First-principles data

formula & symmetry & system & method & remark & result \\
\hline
CrC$_{2}$ & P6/mmm & on the lattice of CrB2 & SCAN & - & density of electronic states g(E) within roughly 0.2 eV on either side of the Fermi level 0.390 states/eV per atom; average Fermi velocity 5.359 10⁵ m/s; spin polarisation of the electronic states near the Fermi level 21.43 %; maximum local spin moment 2.513 Bohr magnetons \\
Co$_{3}$Rh$_{3}$WTa & P$\bar{4}$m2 & - & DFT-r2SCAN & - & density of electronic states g(E) within roughly 0.2 eV on either side of the Fermi level 0.387 states/eV per atom; spin polarisation of the electronic states near the Fermi level -73.69 %; maximum local spin moment 1.259 Bohr magnetons \\
SnNbPb$_{2}$O$_{6}$ & P4/mmm & - & LAK & - & density of electronic states g(E) within roughly 0.2 eV on either side of the Fermi level 0.372 states/eV per atom \\
hexagonal niobium diboride & - & - & DFT-PBE & - & density of electronic states g(E) within roughly 0.2 eV on either side of the Fermi level 0.344 states/eV per atom; average Fermi velocity 8.117 10⁵ m/s; direction-averaged Drude plasma frequency 8.428 eV; basal-plane Drude plasma energy ħω_p 8.315 eV; ħω_p,c 8.648 eV; orientationally averaged ρλ figure of merit 6.031 10⁻¹⁶ Ω m² \\
Bi$_{2}$Sn$_{2}$Ni$_{3}$ & Cm & -2% biaxial strain in the (010) plane & DFT (LDA) & doubtful: the k-mesh, or the interpolation on it, may be too coarse & density of electronic states g(E) within roughly 0.2 eV on either side of the Fermi level 0.420 states/eV per atom \\
PbMgLi$_{2}$ & Fm$\bar{3}$m & - & DFT-PBEsol & - & density of electronic states g(E) within roughly 0.2 eV on either side of the Fermi level 0.245 states/eV per atom; average Fermi velocity 8.641 10⁵ m/s; direction-averaged Drude plasma frequency 5.023 eV; orientationally averaged ρλ figure of merit 17.93 10⁻¹⁶ Ω m² \\
fcc indium & - & - & DFT (LDA) & - & density of electronic states g(E) within roughly 0.2 eV on either side of the Fermi level 0.453 states/eV per atom; average Fermi velocity 14.60 10⁵ m/s; elastic stiffness c11 47.19 GPa; elastic stiffness c12 48.86 GPa; elastic stiffness c44 9.54 GPa \\
IrRhPd2 & C2/m & - & DFT-PBEsol & - & density of electronic states g(E) within roughly 0.2 eV on either side of the Fermi level 1.459 states/eV per atom; average Fermi velocity 3.431 10⁵ m/s \\
W3Mo5 & Cmm2 & +1.2% uniaxial strain along [100] & DFT (LDA) & - & density of electronic states g(E) within roughly 0.2 eV on either side of the Fermi level 0.617 states/eV per atom \\
Ir$_{2}$Co$_{3}$Cr$_{3}$ & P$\bar{6}$m2 & - & DFT (LDA) & - & density of electronic states g(E) within roughly 0.2 eV on either side of the Fermi level 1.030 states/eV per atom \\
Zn$_{2}$HgPSb & P4mm & on the lattice of HgZn2PAs & r2SCAN+rVV10 & doubtful & density of electronic states g(E) within roughly 0.2 eV on either side of the Fermi level 0.328 states/eV per atom \\
NiAs-type NiTe & P63/mmc & -1% biaxial strain in the (0001) plane & DFT-PBEsol & - & density of electronic states g(E) within roughly 0.2 eV on either side of the Fermi level 0.588 states/eV per atom; average Fermi velocity 4.967 10⁵ m/s; strain energy 2.324 meV per atom; mean biaxial stress (tension positive) -2.090 GPa \\
RuTiPb$_{2}$O$_{6}$ & Pmm2 & -1.6% biaxial strain in the (001) plane & DFT-PBE & doubtful: the k-mesh, or the interpolation on it, may be too coarse & density of electronic states g(E) within roughly 0.2 eV on either side of the Fermi level 0.385 states/eV per atom; spin polarisation of the electronic states near the Fermi level 9.62 % \\
SnCaLi & P$\bar{6}$m2 & - & DFT-r2SCAN & - & density of electronic states g(E) within roughly 0.2 eV on either side of the Fermi level 0.368 states/eV per atom \\
W$_{2}$ZrN$_{3}$ & Immm & on the lattice of ZrTi2N3 & DFT-PBEsol & - & density of electronic states g(E) within roughly 0.2 eV on either side of the Fermi level 0.522 states/eV per atom \\
NbTiSn$_{2}$O$_{6}$ & P4/mmm & - & DFT-PBE & - & density of electronic states g(E) within roughly 0.2 eV on either side of the Fermi level 0.280 states/eV per atom \\
strontium iron niobate & P4/mmm & - & DFT-PBEsol & - & density of electronic states g(E) within roughly 0.2 eV on either side of the Fermi level 0.275 states/eV per atom; spin polarisation of the electronic states near the Fermi level -40.62 %; maximum local spin moment 2.849 Bohr magnetons \\
CuTi & P3m1 & - & DFT-r2SCAN & - & density of electronic states g(E) within roughly 0.2 eV on either side of the Fermi level 0.979 states/eV per atom \\
WTi$_{4}$C$_{2}$N$_{3}$ & R3m & - & TPSS & - & density of electronic states g(E) within roughly 0.2 eV on either side of the Fermi level 0.413 states/eV per atom \\
TiNbCN & R3m & - & DFT-PBE & - & density of electronic states g(E) within roughly 0.2 eV on either side of the Fermi level 0.339 states/eV per atom; average Fermi velocity 6.373 10⁵ m/s \\
PdCa$_{2}$O$_{2}$Cl$_{2}$ & I4/mmm & on the lattice of Ca2CuO2Cl2 & DFT-PBEsol & doubtful & density of electronic states g(E) within roughly 0.2 eV on either side of the Fermi level 0.219 states/eV per atom \\
In$_{3}$Y$_{2}$Cd$_{3}$ & P$\bar{6}$m2 & on the lattice of Mg3Y2In3 & DFT-PBEsol & - & density of electronic states g(E) within roughly 0.2 eV on either side of the Fermi level 0.568 states/eV per atom \\
lutetium & P6$_{3}$/mmc & at 4 GPa & DFT-PBEsol & - & density of electronic states g(E) within roughly 0.2 eV on either side of the Fermi level 1.566 states/eV per atom; direction-averaged Drude plasma frequency 4.733 eV; basal-plane Drude plasma energy ħω_p 4.028 eV; ħω_p,c 5.896 eV; orientationally averaged ρλ figure of merit 8.763 10⁻¹⁶ Ω m²; ρλ perpendicular to the c-axis 12.35 10⁻¹⁶ Ω m² \\
CoFeB$_{2}$ & P2$_{1}$/m & - & DFT-PBEsol & doubtful: the average over energy may be far from the value at the Fermi level itself, and can even change the other way & density of electronic states g(E) within roughly 0.2 eV on either side of the Fermi level 0.480 states/eV per atom \\
ZnGeSn$_{2}$N$_{4}$ & I$\bar{4}$ & -2.4% biaxial strain in the (001) plane & DFT-PBE & - & density of electronic states g(E) within roughly 0.2 eV on either side of the Fermi level 0.215 states/eV per atom \\
HfTiCN & P4/mmm & -0.8% biaxial strain in the (100) plane & DFT-PBE & - & density of electronic states g(E) within roughly 0.2 eV on either side of the Fermi level 0.308 states/eV per atom; average Fermi velocity 6.493 10⁵ m/s; strain energy 2.672 meV per atom; mean biaxial stress (tension positive) -4.905 GPa \\
Sn$_{8}$CuAu & C222 & - & DFT-PBE & doubtful & density of electronic states g(E) within roughly 0.2 eV on either side of the Fermi level 0.484 states/eV per atom \\
LiCaAgAl & F-43m & at 10 GPa & DFT-PBEsol & - & density of electronic states g(E) within roughly 0.2 eV on either side of the Fermi level 0.523 states/eV per atom; average Fermi velocity 4.646 10⁵ m/s \\
MoP & P-6m2 & +2% biaxial strain in the (0001) plane & DFT-PBE & - & density of electronic states g(E) within roughly 0.2 eV on either side of the Fermi level 0.475 states/eV per atom; average Fermi velocity 5.313 10⁵ m/s; strain energy 12.68 meV per atom; mean biaxial stress (tension positive) 6.842 GPa \\
MoNbS$_{2}$Se$_{2}$ & P3m1 & - & DFT-r2SCAN & - & density of electronic states g(E) within roughly 0.2 eV on either side of the Fermi level 0.451 states/eV per atom \\
Al$_{2}$CuCo & P4/mmm & - & DFT-PBE & - & density of electronic states g(E) within roughly 0.2 eV on either side of the Fermi level 0.355 states/eV per atom; average Fermi velocity 6.048 10⁵ m/s; spin polarisation of the electronic states near the Fermi level 4.06 %; maximum local spin moment 0.543 Bohr magnetons \\
Cu$_{2}$IrReN$_{6}$ & R$\bar{3}$ & - & DFT-PBEsol & - & density of electronic states g(E) within roughly 0.2 eV on either side of the Fermi level 0.600 states/eV per atom \\